First-principles data

tetragonal LaPt₃B (P4mm, no. 99)
functional: HSE06
E_f: -1.03 eV per atom

orthorhombic RbK₂Cl₃ (Immm, no. 71)
functional: r²SCAN
E_f: -2.22 eV per atom

orthorhombic Rb₂AgTaS₄ (Fddd, no. 70)
functional: TM
remark: doubtful: it includes the strain energy of another functional's geometry
E_f: -1.08 eV per atom

Ga3AlAs2Sb2 (Cm)
functional: r²SCAN
E_f: -0.32 eV per atom

trigonal InGa₄AlAs₅N (P3, no. 143)
functional: SCAN+rVV10
remark: doubtful: it includes the strain energy of another functional's geometry
E_f: -0.34 eV per atom

monoclinic BaIrO₃ (barium iridate) (C2/c, no. 15)
functional: optB88-vdW
remark: doubtful: it includes the strain energy of another functional's geometry
E_f: -2.05 eV per atom

Pd3PtGe2 (C2/c)
functional: r²SCAN
E_f: -0.48 eV per atom

rhombohedral Ca₂NiCu (R3m, no. 160)
functional: PBEsol
E_f: -0.09 eV per atom

cubic PdHg (P2₁3, no. 198)
functional: BLYP
remark: doubtful: it includes the strain energy of another functional's geometry
E_f: -0.10 eV per atom
lab value: PdHg (P4/mmm): formation enthalpy -11.3 kcal/mol

hexagonal TaFeGe (P6₃mc, no. 186)
functional: r²SCAN
E_f: -0.15 eV per atom

rhombohedral RbScTl₂Cl₆ (R3, no. 146)
functional: PBEsol
E_f: -1.67 eV per atom

trigonal Pt₇Pd₂ (P3̄1m, no. 162)
functional: PET-OMat-S (machine-learned potential)
E_f: -0.02 eV per atom

orthorhombic Cs₂RuF₂IBr₃ (Fmm2, no. 42)
functional: PBEsol
E_f: -1.49 eV per atom

trigonal TiMo₃Ga₂C₂ (P3m1, no. 156)
functional: r2SCAN+D3(BJ)-ATM
remark: doubtful: it includes the strain energy of another functional's geometry
E_f: -0.38 eV per atom

rhombohedral Ti₂CoAl (R3m, no. 160)
functional: MACE-MPA-0 (machine-learned potential)
remark: doubtful: it relaxed to a cell whose proportions differ from the given one's by over 8%
E_f: -0.07 eV per atom

AgCuIn2Se4 (I-42m)
functional: HSE06
remark: doubtful: it includes the strain energy of another functional's geometry
E_f: -0.56 eV per atom

trigonal Bi₆Cu₂SiGeSe₁₄ (P3, no. 143)
functional: r²SCAN
E_f: -0.36 eV per atom

orthorhombic IrNi₆CuAg₄ (Imm2, no. 44)
functional: r²SCAN
remark: doubtful
E_f: 0.29 eV per atom

trigonal Cu₂Al (P3̄m1, no. 164)
functional: PBEsol
E_f: -0.21 eV per atom
lab value: Cu2Al (phase not stated): formation enthalpy -16.5 kcal/mol (298 K)

rhombohedral MnB₂TiO₆ (R3̄, no. 148)
functional: r²SCAN
E_f: -2.70 eV per atom

tetragonal Zn₄SSeTe₂ (I4̄2m, no. 121)
functional: LDA
E_f: -0.41 eV per atom

cubic KNa₂Sb (Fm3̄m, no. 225)
functional: vdW-DF-cx
remark: doubtful: it includes the strain energy of another functional's geometry
E_f: -0.51 eV per atom

monoclinic VHf₂Se₂S₄ (C2/m, no. 12)
functional: HSE06
remark: doubtful: it includes the strain energy of another functional's geometry
E_f: -1.40 eV per atom

orthorhombic Zr₃ZnO (Cmcm, no. 63)
functional: PBEsol
E_f: -1.29 eV per atom